First-principles data

r²SCAN predicts that Ni14ZnGa (Amm2) has a size of the Ga NMR quadrupolar coupling CQ of 12.8 MHz and a highest pure quadrupole resonance frequency of gallium of 6.57 MHz. HSE06 predicts that CaSi2O5 (P-1) has a calculated smallest valence-to-conduction band separation at the same k-point of 7.18 eV and a bandgap calculated with spin–orbit coupling (SOC) of 6.94 eV. r²SCAN+U+rVV10 gives Co(O2)F4 (P-1) a ΔHf of -1.25 eV per atom. r²SCAN predicts that ZnAg2Mg (Fm-3m) has a mean Bader basin volume V_Bader of Mg of 5.8 Å³, a mean Bader basin volume V_Bader of Ag of 22.5 Å³ and a mean Bader basin volume V_Bader of Zn of 15.3 Å³. r²SCAN+U gives CdCo(AsO4)(OH) (Pnma) an average electron effective mass of 0.36 m_0. r²SCAN gives Al3Fe8 (R-3m) a dNN(Fe–Fe) of 2.43 Å and a nearest-neighbour bond length d(Fe–Al) of 2.48 Å. r²SCAN gives CaNaPS4 (P2_1/m) a cell volume per atom of 23.2 A^3/atom. r²SCAN+SOC gives H9Si3N (P-1) a r2SCAN band gap with spin-orbit coupling of 4.43 eV. r²SCAN+U gives V2O6As (P2_12_12_1) a 44 component of the elastic stiffness tensor in Voigt notation of 75.3 GPa, a 55 component of the elastic stiffness tensor in Voigt notation of 75.0 GPa and a 66 component of the elastic stiffness tensor in Voigt notation of 89.0 GPa. r²SCAN predicts that PtAuBi (F-43m) has a bare conduction-electron plasma energy Ep of 6.25 eV, a lowest plasmon excitation energy of 8.60 eV, a plasmonic quality factor −ε1/ε2 at 633 nm of 0.02, an opaque-surface solar absorptance α_sol of 37 %, a daylight transmittance of a 10 nm film of 23 % and a mean interband ε″ (800–2500 nm) of 26. r²SCAN predicts that Cr6MgP4 (P-6m2) (remark: metallic, and in good metals electrons carry most of the heat) has a bulk/shear modulus ratio of 1.38, a longitudinal sound velocity vL of 6.35 km s⁻¹, a transverse elastic wave velocity vt of 3.85 km s⁻¹, a mean sound speed of 4.25 km s⁻¹, a Debye temperature (ΘD) of 527 K and a lower limit of lattice thermal conductivity of 1.4 W/mK. r²SCAN gives Yb3Rh2H12 (P-3m1) a nearest-neighbour bond length d(Rh–H) of 1.66 Å and a nearest-neighbour bond length d(Yb–H) of 2.37 Å. r²SCAN gives HgPt5P (P4/mmm) a Pt 5d PDOS at EF (states/eV/Pt atom) of 0.42, a Hg 5d PDOS at EF (states/eV/Hg atom) of 0.031 and a P 3p PDOS at EF (states/eV/P atom) of 0.18. r²SCAN gives MgAg6Zn (P4/mmm) a real part of the dielectric constant at a wavelength of 633 nm of -17 and an imaginary part of the relative permittivity at 633 nm of 2.3. r²SCAN gives Sr2GeSi2 (C2/m) an electronic density of states at the Fermi level N(EF) of 0.39 per eV per atom. r²SCAN predicts that Al2Cu4MgSc (P4/mmm) (remark: metallic, and in good metals electrons carry most of the heat) has a bulk/shear modulus ratio of 2.14, a longitudinal sound velocity vL of 5.73 km s⁻¹, a transverse elastic wave velocity vt of 3.07 km s⁻¹, a mean sound speed of 3.43 km s⁻¹, a Debye temperature (ΘD) of 421 K and a lower limit of lattice thermal conductivity of 1.1 W/mK. r²SCAN gives AlGa3Zn4 (C2/m) a principal EFG component Vzz at the Al site of 4.33 ×10²¹ V/m², a (Vxx − Vyy)/Vzz at the Al site of 0.45, a size of the Al NMR quadrupolar coupling CQ of 15.4 MHz and a highest pure quadrupole resonance frequency of aluminum of 4.44 MHz. r²SCAN+rVV10 gives Bi4AuMg10 (I4/m) a cell volume per atom of 26.7 A^3/atom. HSE06 gives Cs2SiBr6 (Fm-3m) a calculated band-gap energy of 2.70 eV. r²SCAN+U+rVV10 gives CsTl2CuCl5 (I422) a Cu 3d-band center vs. VBM (occupied states) of -3.71 eV, a n(Cl 3p) per atom summed over filled states of 5.5 and a Cl 3p-band center vs. VBM (occupied states) of -2.01 eV. r²SCAN predicts that IrHfGe (P-62m) has a plasma frequency ωp of 3.05 eV, a square root of the mean-square Fermi velocity of 7.18 ×10⁵ m/s, a ρ0λ product of 39.7 ×10⁻¹⁶ Ω m², a minimum plasma frequency of 0.68 eV, an ωp,max of 5.19 eV and a resistivity–mean free path product along the best axis of 13.8 ×10⁻¹⁶ Ω m². r²SCAN+rVV10 predicts that C14H6BiClN2O4 (P-1) has a bulk elastic modulus of 17 GPa. r²SCAN predicts that SrRh2B2N (I4/mmm) has a plasma frequency ωp of 4.68 eV, a square root of the mean-square Fermi velocity of 6.53 ×10⁵ m/s, a ρ0λ product of 16.5 ×10⁻¹⁶ Ω m², a minimum plasma frequency of 2.23 eV, an ωp,max of 5.51 eV and a resistivity–mean free path product along the best axis of 12.0 ×10⁻¹⁶ Ω m². r²SCAN predicts that ScKH2As2O8 (C2/c) has a n(As 4s) per atom summed over filled states of 0.5, an As 4s-band center vs. VBM (occupied states) of -8.30 eV, a n(As 4p) per atom summed over filled states of 1.2, an As 4p-band center vs. VBM (occupied states) of -4.35 eV, a n(O 2p) per atom summed over filled states of 5.0 and an O 2p-band center vs. VBM (occupied states) of -2.08 eV. r²SCAN gives ZrScS3 (P2_1/m) a C_abs/V of a small sphere in water (400–700 nm) of 6.1 μm²/μm³ and a C_abs/V of a small sphere in water (700–1350 nm) of 13 μm²/μm³. r²SCAN gives SnAlPt2Ca (P4/nmm) (remark: metallic, and in good metals electrons carry most of the heat) a bulk/shear modulus ratio of 5.04, a longitudinal sound velocity vL of 3.67 km s⁻¹, a transverse elastic wave velocity vt of 1.45 km s⁻¹, a mean sound speed of 1.65 km s⁻¹, a Debye temperature (ΘD) of 180 K and a lower limit of lattice thermal conductivity of 0.49 W/mK. r²SCAN gives Pd2AuSn4 (R-3m) a principal EFG component Vzz at the Pd site of -2.35 ×10²¹ V/m², a (Vxx − Vyy)/Vzz at the Pd site of 0.00, a size of the Pd NMR quadrupolar coupling CQ of 37.4 MHz and a highest pure quadrupole resonance frequency of palladium of 11.2 MHz. r²SCAN gives Al2AgLa6 (Immm) a n(Al 3p) per atom summed over filled states of 2.1 and an EF-referenced center of mass of the occupied Al 3p partial DOS of -1.33 eV. r²SCAN gives α-nickel monosulfide a conduction-band effective mass parallel to the ab plane of 0.73 m_0 and a me*[001] of 0.87 m_0. r²SCAN shifted to the HSE06 gap predicts that InRbCs2F6 (Fm-3m) has a RI (long-wavelength limit) of 1.47, an optical dielectric constant of 2.17, a RI at 589 nm of 1.48, an Abbe number of 85, a direct absorption edge (α = 1 μm⁻¹) of 8.12 eV and a calculated offset of the absorption onset above the band gap of 0.57 eV. r²SCAN+rVV10 gives VKOCl4 (C2) a ΔHf of -1.89 eV per atom. r²SCAN+rVV10 predicts that TaTl2KCl8 (P-1) has a mean Bader basin volume V_Bader of K of 21.8 Å³, a mean Bader basin volume V_Bader of Tl of 32.3 Å³, a mean Bader basin volume V_Bader of Ta of 10.8 Å³ and a mean Bader basin volume V_Bader of Cl of 31.5 Å³.